NaGaGeSe4 (I-4, #82) / DFT-PBEsol / static dielectric constant: 9.2